Simulation summary

3C-silicon carbide (F-43m), germanium-on-carbon substitution, charge q = 0, n_def = 1×10²⁰ cm⁻³
functional: HSE06 (partly with r2SCAN force constants) + T-matrix and Boltzmann transport
remark: the same calculation in r2SCAN missed its lab check
mean phonon-defect scattering rate from the force-constant change alone (2 THz): 0.066 ns⁻¹
mean phonon-defect scattering rate from the force-constant change alone (3 THz): 0.37 ns⁻¹
mean phonon-defect scattering rate from the force-constant change alone (4 THz): 1.4 ns⁻¹
mean phonon-defect scattering rate from the force-constant change alone (6 THz): 13 ns⁻¹
mean phonon-defect scattering rate from the force-constant change alone (8 THz): 120 ns⁻¹
mean phonon-defect scattering rate from the force-constant change alone (12 THz): 76 ns⁻¹